Calculated properties

We ran rev-vdW-DF2 on a (1 1 0)-oriented surface of Au3Cu intermetallic (P4/mmm, tetragonal) (6.1 Å film) and found that its workfunction is 5.4 eV.
When orthorhombic NiGe (0 0 1) (Pnma, orthorhombic) (5.7 Å film) is calculated with LDA, the workfunction is 4.5 eV.